DFT results

At the rev-vdW-DF2 level, the decomposition of surface-bound MoO2I2 to surface-bound MoOI2 and oxygen adatom on Mo(110) (remark: this method puts whole depositions too far uphill) shows a reaction energy (each species adsorbed separately) of -0.27 eV.

At the HSE06 on r2SCAN geometries level, an In atom (bonded to 6 O at 2.06 to 2.28 Å) in amorphous oxide with a metal composition of In:Ga:Zn = 3:1:2 (quenched sample no. 2, free of defects) (remark: such values missed their lab check, which had only other elements; a learned potential made the glass) shows a quadrupole coupling C_Q of ¹¹⁵In of 195 MHz.

According to ωB97M-V/C-PCM//B3LYP-D4, the aqueous cleavage of the Si-H bond of Si(OSiH3)2(SiH3)-H (a cluster model of silicon's native oxide) by HF (3 further explicit waters, etchant at 1 mol/L, associative path) (remark: this method missed its lab check) has a Gibbs energy of the reactant complex relative to the separated reactants (25 °C) of 38.8 kJ/mol, a Gibbs energy of the first transition state relative to the separated reactants (Si-F forms and 2 H transfers, 25 °C) of 62.6 kJ/mol, a Gibbs energy of the intermediate relative to the separated reactants (adduct, 25 °C) of 57.8 kJ/mol, a Gibbs energy of the second transition state relative to the separated reactants (Si-H breaks and H transfer, 25 °C) of 85.1 kJ/mol and a Gibbs energy of the product complex relative to the separated reactants (25 °C) of -74.8 kJ/mol.

At the r2SCAN ΔSCF on r2SCAN+rVV10 geometries level, a surface N atom (bonded to 5 Ti, and to Mo of the adsorbate; 0.1 Å below the adsorbate-free surface's top heavy atom) beside intact adsorbed MoO2Cl2 on clean TiN(100) slab (adsorbate coverage of 0.86 per nm²) (remark: its lab check passed, but had no case like this) shows a core-level N 1s binding energy (from the Fermi level, calibrated to one measured line) of 397.86 eV, a core-level N 1s binding-energy shift (relative to the substrate's own line) of 0.64 eV, an initial-state part of the N 1s shift (relative to the substrate's own line) of 0.65 eV and a final-state (screening) part of the N 1s shift (relative to the substrate's own line) of -0.01 eV.